cubic ceria, nickel-for-cerium substitution (Ni_Ce) by r²SCAN (remark: this charge state isn't settled) -> QTAIM charge of the Ni atom with the defect in the +6 charge state 1.50 e, QTAIM charge of the Ni atom with the defect in the +5 charge state 1.51 e, QTAIM charge of the Ni atom with the defect in the +3 charge state 1.42 e, QTAIM charge of the Ni atom with the defect in the +1 charge state 1.41 e, QTAIM charge of the Ni atom with the defect in the -1 charge state 1.36 e, QTAIM charge of the Ni atom with the defect in the -2 charge state 1.09 e
cristobalite-like germanium diselenide in I-42d, nickel-for-germanium substitution (Ni_Ge) by r2SCAN+rVV10 -> QTAIM charge of the Ni atom with the defect in the -1 charge state 0.61 e, QTAIM charge of the Ni atom with the defect in the -2 charge state 0.62 e